ωB97M(2)//PBE0-D3(BJ) run on the gas-phase reaction GeH3(NiPr2) → GeH4 + iPrN=CMe2 (remark: not checked against measurements) finished: enthalpy change of the reaction at 298 K = 57.4 kJ mol⁻¹
r2SCAN ΔSCF on r2SCAN+rVV10 geometries run on clean C54-TiSi2(001) slab, C atom (bonded to H and 2 C) of intact adsorbed hexafluoroacetylacetone (enol), 0.64 nm⁻² coverage (remark: not checked against measurements; the thin slab distorts; the surface is metastable, as it has a lower form) finished: core-level C 1s binding-energy shift (relative to C bonded to H and 2 C in gaseous Hhfac, after adding the adsorbate-free surface's work function) = -3.36 eV, initial-state part of the C 1s shift (relative to C bonded to H and 2 C in gaseous Hhfac, after adding the adsorbate-free surface's work function) = -0.81 eV, final-state (screening) part of the C 1s shift (relative to C bonded to H and 2 C in gaseous Hhfac, after adding the adsorbate-free surface's work function) = -2.55 eV
RPBE on r2SCAN geometries run on initially adsorbate-free Ru(0001) slab with O added at an areal density of 4.0 nm⁻², recoil ejection of O from the surface, topmost O, bonded to 3 Ru atoms of the slab, initial velocity along the outward normal, 0.76 nm² supercell, T = 0 K (remark: the same calculation in r2SCAN missed its lab check on differences between elements' cohesive energies) finished: energy required to fully detach neutral O without re-optimisation of any atomic positions = 5.68 eV
harmonic transition-state theory on RPBE//rev-vdW-DF2 run on CH2CHC(O)CHCHCHC + O → CH2CHC(O)CHCCHC + OH reaction with all species adsorbed on Ni(111) (remark: close to its periodic image, so may depend on the cell's size) finished: log10 of the forward rate coefficient in s⁻¹ per surface site at 200 °C, for unit coverages of the reactants = -1.7, log10 of the forward rate coefficient in s⁻¹ per surface site at 300 °C, for unit coverages of the reactants = 0.9, log10 of the forward rate coefficient in s⁻¹ per surface site at 400 °C, for unit coverages of the reactants = 2.8
rev-vdW-DF2 run on H-covered 4H-SiC(000-1) with bilayer steps, band of the Si-H stretch of SiH3 bonded to Si (3 modes per cell) at the reacting site after the step SiH2(g) + H* → SiH3* (at a surface Si atom at a step's edge; with very narrow terraces), 2.6 nm² cell (remark: the product may have lower forms) finished: harmonic vibrational frequency (intensity-weighted average) = 2121 cm⁻¹
r2SCAN+rVV10 run on a free-standing (100) film of 6 cation layers cut from monoclinic (P21/c) HfO2, with 1 × (3 O replaced by 2 N) on each face per 27 Å² cell (remark: not checked against measurements) finished: mean cation–N bond length for 4-coordinate N on the higher-vacuum-level side = 2.13 angstrom, average net Bader charge of N with 4 cation neighbors at the face with the higher E_vac = -1.70 e, mean cation–O bond length for 2-coordinate O on the higher-vacuum-level side = 2.02 angstrom, average net Bader charge of O with 2 cation neighbors at the face with the higher E_vac = -1.29 e, mean cation–O bond length for 4-coordinate O on the higher-vacuum-level side = 2.20 angstrom, average net Bader charge of O with 4 cation neighbors at the face with the higher E_vac = -1.37 e
r2SCAN+rVV10 run on clean (110) facet of W, H2 adsorbed, 1.13 nm² of surface per supercell (remark: the adsorbed molecule has a nearly broken bond) finished: energy of molecular adsorption, with negative values meaning bound = -0.57 eV
HSE06-D3(BJ)//r2SCAN+rVV10 run on MgCl2(10-14), reaction Mg(CH3)* + Cl* → Mg vacancy + MgCl(CH3)(g) at a top Mg atom (originally bonded to 5 Cl), periodic surface cell, 1.56 nm² in area (remark: not checked against measurements) finished: etch product desorption energy = 2.84 eV
transition-state theory on HSE06-D3(BJ)//r2SCAN+rVV10 run on β-Si3N4(0001) substrate with reactive-site densities of 6.0 NH2/nm² and 6.0 NH/nm², reaction N-Hf(NMe2)3* + NH3 + NH3 → N-Hf(NH2)(NMe2)2* + HNMe2 + NH3 (co-reactant's ligand exchange; following N-H* + Hf(NMe2)4 → N-Hf(NMe2)3* + HNMe2; the grafted Hf is bonded to one NH and one NH2 of the surface), slab model with a 1.50 nm² lateral cell (remark: r2SCAN+rVV10 missed its lab check on barriers; the products lie above the transition state) finished: log10 of the rate coefficient in s⁻¹ for crossing the barrier out of the adsorbed state at 100 °C = -1.1, log10 of the rate coefficient in s⁻¹ for crossing the barrier out of the adsorbed state at 200 °C = 1.6, log10 of the rate coefficient in s⁻¹ for crossing the barrier out of the adsorbed state at 300 °C = 3.3, log10 of the rate coefficient in s⁻¹ for crossing the barrier out of the adsorbed state at 400 °C = 4.5
r2SCAN+rVV10 run on hydroxylated α-Al2O3 substrate, (0001) face, bridging OH site density 15.3 nm⁻², reaction O-H* + SiH(NMe2)3 → O-SiH(NMe2)2* + HNMe2 (first ligand exchange), slab model with a 1.37 nm² lateral cell (remark: a more strongly bound state lies off this path) finished: zero-point energy correction to the activation energy from the adsorbed state = 0.02 eV, ΔE_ZPE of adsorption, prior to reaction = 0.03 eV
LAK + Boltzmann transport with a constant mean free path run on cubic HgCsBr3 (space group Pm-3m), r2SCAN-optimized geometry (remark: the same calculation in r2SCAN missed its lab check; without dispersion, so weakly bound layers or chains may lie too far apart; its Fermi surface is small, so slight doping could change this greatly; the mean Hall coefficient's sign depends on the scattering that is assumed) finished: weak-field ordinary Hall coefficient at 295 K = 113 ×10⁻¹⁰ m³/C
PBEsol (partly with r2SCAN force constants) + T-matrix and Boltzmann transport run on cubic BAs, Ni interstitial, uncharged defects at 1E20/cm3, 300 K, relaxation-time approx. (remark: the same calculation in r2SCAN missed its lab check) finished: cut-off frequency below which phonon modes account for 50% of the lattice heat conduction = 4.8 THz, MFP at the 50% point of the phonon thermal conductivity accumulation function = 160 nm
RPBE//rev-vdW-DF2 run on AlCl2I(ads) → AlClI(ads) + Cl(ads) on NiAl(110) with mixed Al/Ni termination (remark: a pose with a barely broken bond is lower) finished: energy barrier for the surface reaction from the adsorbed initial state = 0.45 eV
r2SCAN+rVV10 run on HCOOH on α-quartz SiO2(0001) with 9.7 geminal silanols per nm², adsorbed without dissociation, 0.70/nm² finished: shortest O-H···O hydrogen bond length, from the adsorbate's H to the acceptor = 1.59 angstrom, maximum change in C–O bond length upon adsorption = -0.046 angstrom, maximum change in O–H bond length upon adsorption = 0.043 angstrom, maximum change in C–H bond length upon adsorption = -0.002 angstrom
r2SCAN on r2SCAN+rVV10 geometries run on Mo(110) surface with a 1/2 ML (2×1) oxygen overlayer in threefold sites, C atom (bonded to 3 H and Ga; one of 2 alike) of intact adsorbed GaMe3, 0.89 nm⁻² coverage (remark: at best metastable, as a reacted form is lower) finished: ground-state q_Bader(C) = -0.36 e, final-state Bader charge of C, including the core-hole charge = -1.21 e, core-hole-induced increase in the adsorbate's Bader electron count (overestimates CT) = 0.30, peak-to-peak variation of the initial-state carbon 1s shift among like atoms = 0.12 eV
r2SCAN on r2SCAN+rVV10 geometries run on bare RuAl(110) surface, surface Al atom (bonded to 6 Ru and 4 Al, and to I of the adsorbate; 0.1 Å below the adsorbate-free surface's top heavy atom; one of 2 alike) beside intact adsorbed SiI4, 1.00 nm⁻² coverage (remark: at best metastable, as a reacted form is lower) finished: ground-state q_Bader(Al) = 1.85 e, final-state Bader charge of Al, including the core-hole charge = 0.41 e
HSE06 on r2SCAN geometries run on a-In-Ga-O (cation ratio In:Ga = 3:1), In atom (bonded to 6 O; to 5 O without the defect; 3.68 Å from the defect) at interstitial H (charge -1; as H on metal; nearest metals In at 1.8 Å, In at 1.9 Å, Ga at 2.8 Å, Ga at 3.2 Å and In at 3.5 Å) (remark: such values missed their lab check, which had only other elements; a learned potential made the glass; usually not the lowest form at this charge) finished: ¹¹⁵In nuclear quadrupole coupling constant (C_Q) = 262 MHz
ωB97X-D3(BJ) run on gaseous Ru(allyl)⁻, singlet, anion of: (allyl)ruthenium (remark: a ground state's spin is unsure; lacks the spin-orbit correction) finished: ZPVE = 1.881 eV
r²SCAN run on amorphous indium gallium zinc oxide with an atomic ratio of In:Ga:Zn = 3:1:2, O atom (bonded to 1 In and 2 Zn; to 2 In and 2 Zn without the defect; 1.99 Å from the defect) at interstitial H (charge -1; as a hydroxyl; nearest metals Zn at 2.3 Å, Zn at 2.5 Å, In at 2.8 Å, In at 2.8 Å and Zn at 2.9 Å) (remark: not checked against measurements; a learned potential made the glass; it may ionize in a larger cell; metals trap two of the electrons, and in HSE06 such forms are almost never as stable as charge +1; without the cell's charged background, about 0.2 eV higher per unit of positive charge; with the core hole its sign may differ) finished: initial-state O 1s binding energy relative to the average for oxygen in the defect-free film = -0.32 eV, defect-induced initial-state shift in the O 1s binding energy of the same atom = -0.40 eV
r²SCAN run on low-density amorphous structure of InGaZnO4 at 4.75 grams per cubic centimetre, O atom (bonded to 1 In, 1 Ga and 1 Zn; 3.42 Å from the defect) at interstitial H (charge -1; as H on metal; nearest metals Ga at 1.6 Å, In at 2.6 Å, Zn at 2.7 Å, In at 3.4 Å and Ga at 3.6 Å) (remark: such values missed their lab check; a learned potential made the glass; usually not the lowest form at this charge) finished: ¹⁷O quadrupolar coupling constant C_Q = 4.50 MHz, η (EFG) = 0.38
r2SCAN + dilute-defect thermodynamics with r2SCAN vibrations run on orthorhombic Ru2Si (space group Pnma), Si vacancy (remark: this method missed its lab check on diffusion in compounds) finished: log₁₀ of the thermal-equilibrium defect concentration per lattice site at 400 °C at exact stoichiometry = -19.4, lg c_d at thermal equilibrium, 400 °C, +0.2 at.% Ru off stoichiometry, c_d per lattice site = -16.2, lg c_d at thermal equilibrium, 400 °C, +0.2 at.% Si off stoichiometry, c_d per lattice site = -22.6
r2SCAN-D4//ωB97X-D3(BJ) run on gaseous RhF5 (remark: the singlet is spin-contaminated, so the true gap may be twice this) finished: ΔE(triplet → singlet) = 24.8 kJ mol⁻¹
PBEsol + transition-state theory with r2SCAN vibrations run on monoclinic AlAu (space group P2_1/m), V_Au-V_Al divacancy, cell_angle_beta 92 (remark: the same calculation in r2SCAN missed its lab check on diffusion in compounds; a lower path may exist) finished: log10 of the defect's own diffusion coefficient in cm²/s at 300 °C across (001) = -8.0
HSE06 on r2SCAN geometries run on an extra Rh atom in organosilicate glass (SiCOH) with one methyl group to each Si, Fermi level at mid-gap (remark: not checked against measurements; the glass is a bond-switching model) finished: most stable charge state = 0.00 e
r2SCAN + T-matrix and Boltzmann transport run on C (space group Fd-3m), Sn on C's site, neutral, 1e20 defects/cm³ (remark: this method missed its lab check) finished: LTC at 300 K with a 20 nm boundary MFP = 61.5 W m-1 K-1, LTC at 300 K with a 100 nm boundary MFP = 161 W m-1 K-1, LTC at 300 K with a 1000 nm boundary MFP = 286 W m-1 K-1
r2SCAN+rVV10//rev-vdW-DF2 run on Si-terminated TaSi2(10-12) with an adlayer of O atoms, slab area 1.53 × 10⁻¹⁴ cm² per cell (remark: not checked against measurements; the surface itself rearranges; may be far too high, as forms that rebuild the surface were set aside) finished: average formation energy per adsorbed species at 19.6 per square nanometre, relative to O2 in the gas phase = -3.86 eV
r2SCAN-D4//ωB97X-D3(BJ) run on gas-phase electron–YHCl2 collision process yielding the YHCl⁺ fragment ion, a neutral Cl atom and 2 free electrons (remark: not checked against measurements) finished: thermochemical threshold E_th(0 K) = 11.72 eV
LDA on r2SCAN+rVV10 geometries run on 180° domain wall on the (31-40) plane in wurtzite LiI, IDB* wall with one kink per 3.5 unit cells, moving by kink propagation, -3% biaxial strain in the basal plane (remark: not checked against measurements) finished: γ_DW = 43.5 mJ/m², domain-wall sideways-motion barrier per unit area (entire wall advancing one step) = 24.6 mJ/m²
r²SCAN run on amorphous In-Ga-Zn oxide (In:Ga:Zn = 2:1:1), O atom (bonded to 2 In and 2 Ga; 2.69 Å from the defect) at an O vacancy holding two H (charge 0; as two H on metals; the missing O was bonded to 2 Ga and 1 Zn; nearest metals Ga at 1.9 Å, Zn at 1.9 Å, Ga at 2.2 Å, Ga at 2.8 Å and In at 3.6 Å) (remark: such values missed their lab check; a learned potential made the glass; includes a lasting rearrangement of the glass; the sign means little, as η is near 1) finished: ¹⁷O quadrupolar coupling constant C_Q = 1.45 MHz, η (EFG) = 0.95
r²SCAN run on amorphous indium gallium zinc oxide with an atomic ratio of In:Ga:Zn = 3:1:1, O atom (bonded to 2 In, 1 Ga and 1 Zn; 3.10 Å from the defect) at interstitial H (charge -1; as H on metal; nearest metals Zn at 1.7 Å, In at 1.9 Å, Zn at 2.5 Å, Ga at 3.0 Å and In at 3.1 Å) (remark: not checked against measurements; a learned potential made the glass; usually not the lowest form at this charge; without the cell's charged background, about 0.2 eV higher per unit of positive charge; with the core hole its sign may differ) finished: initial-state O 1s binding energy relative to the average for oxygen in the defect-free film = 0.56 eV, defect-induced initial-state shift in the O 1s binding energy of the same atom = 0.05 eV
harmonic transition-state theory on rev-vdW-DF2 run on the reaction SiClF3* → SiF3* + Cl* on Si-terminated PtSi(011) (axes b < a < c) (remark: this method missed its lab check on barriers) finished: log10 of the forward rate constant in s⁻¹ at 200 °C = 6.5, log10 of the forward rate constant in s⁻¹ at 300 °C = 7.5, log10 of the forward rate constant in s⁻¹ at 400 °C = 8.1, log10 of the backward rate constant in site⁻¹ s⁻¹ at 300 °C and unit coverages = -3.7, log10 γ at 300 °C, γ = reaction probability per gas-surface collision = -6.2
transition-state theory on ωB97M-V//PBE0-D3(BJ) run on gas-phase reaction MoOF3 + NH3 → MoOF2(NH2) + HF (remark: not checked against measurements; the saddle lies below the separated products; the barrier from the reactants' complex may be much higher) finished: log10 of the effective first-order rate constant in s⁻¹ for 100 Pa of coreactant at 200 °C = 0.1, log10 of the effective first-order rate constant in s⁻¹ for 100 Pa of coreactant at 300 °C = 0.5, log10 of the effective first-order rate constant in s⁻¹ for 100 Pa of coreactant at 400 °C = 0.8